DFT results

With DFT-r2SCAN, we obtain for Rb2CdP2O7 [P21/c] a mean Bader basin volume (Rb) of 27.1 Å³, a mean Bader basin volume (Cd) of 16.5 Å³, a mean Bader basin volume (P) of 2.9 Å³ and a mean Bader basin volume (O) of 17.6 Å³.
With DFT-r2SCAN, we obtain for Sn₆AuAg₃ [P2₁/c] a mean Bader basin volume (Ag) of 20.6 Å³, a mean Bader basin volume (Au) of 24.4 Å³ and a mean Bader basin volume (Sn) of 25.0 Å³.
With r²SCAN+rVV10, we obtain for Sr₃GeTe₄ [Pmn2₁] a mean Bader basin volume (Sr) of 20.5 Å³, a mean Bader basin volume (Ge) of 24.7 Å³ and a mean Bader basin volume (Te) of 49.8 Å³.
With DFT-r2SCAN, we obtain for Li₆Be₃B₄O₁₂ [P1̄] a mean Bader basin volume (Li) of 3.0 Å³, a mean Bader basin volume (Be) of 1.4 Å³, a mean Bader basin volume (B) of 1.5 Å³ and a mean Bader basin volume (O) of 15.4 Å³.
With DFT-r2SCAN, we obtain for Pu2O2S [P-3m1] a mean Bader basin volume (Pu) of 18.9 Å³, a mean Bader basin volume (O) of 13.3 Å³ and a mean Bader basin volume (S) of 25.9 Å³.
Calculations on BaPd2Ag10 [Fmmm] with DFT-r2SCAN yield a mean Bader basin volume (Ba) of 24.9 Å³, a mean Bader basin volume (Pd) of 18.2 Å³ and a mean Bader basin volume (Ag) of 18.9 Å³.
Calculations on C₁₃H₁₄FNO₂S₂Si [P1̄] with r²SCAN+rVV10 yield a mean Bader basin volume (F) of 15.4 Å³.
With DFT-r2SCAN, we obtain for PaErN₂Se [I4mm] a mean Bader basin volume (Er) of 14.6 Å³, a mean Bader basin volume (Pa) of 18.3 Å³, a mean Bader basin volume (N) of 12.5 Å³ and a mean Bader basin volume (Se) of 32.5 Å³.
Calculations on GaPt₉Fe₂ [P4/mmm] with DFT-r2SCAN yield a mean Bader basin volume (Fe) of 9.5 Å³, a mean Bader basin volume (Pt) of 16.4 Å³ and a mean Bader basin volume (Ga) of 10.3 Å³.
With DFT-r2SCAN, we obtain for ZnAg₃La₃ [C2/m] a mean Bader basin volume (La) of 26.6 Å³, a mean Bader basin volume (Ag) of 28.9 Å³ and a mean Bader basin volume (Zn) of 20.2 Å³.
With DFT-r2SCAN, we obtain for Rh₂SrSb₂ [I4/mmm] a mean Bader basin volume (Sr) of 19.4 Å³, a mean Bader basin volume (Rh) of 21.5 Å³ and a mean Bader basin volume (Sb) of 25.9 Å³.
With r²SCAN+rVV10, we obtain for ScBeCsTe₃ [Cmcm] a mean Bader basin volume (Cs) of 38.3 Å³, a mean Bader basin volume (Be) of 3.3 Å³, a mean Bader basin volume (Sc) of 11.6 Å³ and a mean Bader basin volume (Te) of 46.7 Å³.
With DFT-r2SCAN, we obtain for CrLa₂B₁₀ [Pbam] a mean Bader basin volume (La) of 19.1 Å³, a mean Bader basin volume (Cr) of 10.8 Å³ and a mean Bader basin volume (B) of 9.2 Å³.
With r²SCAN+rVV10, we obtain for Y₄C₂Se [R3̄m] a mean Bader basin volume (Y) of 19.8 Å³, a mean Bader basin volume (C) of 21.8 Å³ and a mean Bader basin volume (Se) of 28.6 Å³.
With r²SCAN+rVV10, we obtain for SeF [P1] a mean Bader basin volume (Se) of 26.2 Å³ and a mean Bader basin volume (F) of 16.0 Å³.
With r²SCAN+rVV10, we obtain for UBa₃KS₆ [R3̄c] a mean Bader basin volume (K) of 20.6 Å³, a mean Bader basin volume (Ba) of 27.4 Å³, a mean Bader basin volume (U) of 17.9 Å³ and a mean Bader basin volume (S) of 32.8 Å³.